Simulation summary

Calculations on Sr<sub>6</sub>IrPt (space group Amm2) with r²SCAN+rVV10 yield a permittivity at 633 nm (ε1) of -3.7 and a permittivity at 633 nm (ε2) of 11.
Calculations on Sr5Zn2Sn5 (space group C2/m) with r2SCAN yield a permittivity at 633 nm (ε1) of -3.5 and a permittivity at 633 nm (ε2) of 16.
With r2SCAN, we obtain for YbPdGa<sub>2</sub> (space group Cmcm) a permittivity at 633 nm (ε1) of -5.1 and a permittivity at 633 nm (ε2) of 16.
With r2SCAN, we obtain for Yb<sub>3</sub>Si<sub>5</sub> (space group P-62m) a permittivity at 633 nm (ε1) of 5.4 and a permittivity at 633 nm (ε2) of 18.
Calculations on Pd<sub>3</sub>Se<sub>2</sub> (space group Cmcm) with r2SCAN yield a permittivity at 633 nm (ε1) of -10 and a permittivity at 633 nm (ε2) of 12.
Calculations on Hf<sub>3</sub>Co<sub>2</sub> (space group Immm) with r2SCAN yield a permittivity at 633 nm (ε1) of 0.24 and a permittivity at 633 nm (ε2) of 28.
Calculations on Y<sub>4</sub>Mg<sub>3</sub>Ag (space group P4/mmm) with r2SCAN yield a permittivity at 633 nm (ε1) of -3.1 and a permittivity at 633 nm (ε2) of 16.
Calculations on ι-Ce<sub>7</sub>O<sub>12</sub> with r²SCAN+U yield a permittivity at 633 nm (ε1) of 4.9 and a permittivity at 633 nm (ε2) of 0.17.